At the PBEsol level, a Bi2SrZn(112) slab (I4/mmm) shows a surface formation energy of 0.6 J/m^2.
At the r2SCAN level, an As8Ra(101) slab (P-1) shows a surface formation energy of 0.4 J/m^2.
According to r²SCAN+rVV10, an Ir2Mn(001) slab (I4/mmm) has a surface formation energy of 3.2 J/m^2.
At the r2SCAN level, an AlFe4Ni15(103) slab (P4/mmm) shows a surface formation energy of 2.8 J/m^2.
At the r2SCAN level, the (10-12) surface of Ba2Ge5Si3O18 (P-6) shows a surface formation energy of 1.2 J/m^2.
At the r2SCAN level, the (210) surface of ZnV2O4 (Fd-3m) shows a surface formation energy of 1.7 J/m^2.
According to r²SCAN+rVV10, the (121) surface of In3AsSe2S (Pmn21) (remark: perhaps lowered by a distortion) has a surface formation energy of 0.6 J/m^2.
According to r2SCAN, the (111) surface of ThNiGe3 (P2/m) (no spin) (remark: perhaps lowered by a distortion) has a surface formation energy of 0.9 J/m^2.
According to r²SCAN+rVV10, the (100) surface of SrGeOSe2 (P212121) has a surface formation energy of 0.7 J/m^2.
At the r2SCAN level, the (011) surface of Mo2CoB2 (Immm) (no spin) shows a surface formation energy of 3.8 J/m^2.
According to r²SCAN+rVV10, a beta-NNbO(100) slab has a surface formation energy of 1.6 J/m^2.
According to r2SCAN, a NiSb2Sm(101) slab (P4/nmm) (spin polarisation off) has a surface formation energy of 0.8 J/m^2.
According to r2SCAN, a GaIn2Te4Tl(031) slab (I222) has a surface formation energy of 0.2 J/m^2.
At the r²SCAN+rVV10 level, an In4S8Sb(100) slab (F-43m) shows a surface formation energy of 0.3 J/m^2.
According to r²SCAN+rVV10, a Pb3Te4(11-26) slab (R-3m) has a surface formation energy of 0.3 J/m^2.
According to r²SCAN+rVV10, the (110) surface of TlBi2Te (P4/mmm) has a surface formation energy of 0.3 J/m^2.
According to r²SCAN+rVV10, an AsBr2Na5Se4(031) slab (Amm2) has a surface formation energy of 0.3 J/m^2.
According to r2SCAN, a CuLaSTe(11-1) slab (P2_1/c) has a surface formation energy of 0.5 J/m^2.
According to r²SCAN+rVV10, the (211) surface of PrRhIn4 (Pmma) has a surface formation energy of 1.0 J/m^2.
According to r2SCAN, a N5NaTa3(100) slab (Cmcm) has a surface formation energy of 1.2 J/m^2.
At the r2SCAN level, a F6ORa4(100) slab (P4_2/nmc) shows a surface formation energy of 0.4 J/m^2.
According to r2SCAN, a tetragonal CsN3(100) slab has a surface formation energy of 0.2 J/m^2.
According to r2SCAN, the (041) surface of ScHf3 (Cmcm) has a surface formation energy of 1.8 J/m^2.
According to r²SCAN+rVV10, an In3MgSc4(221) slab (Pmma) has a surface formation energy of 1.3 J/m^2.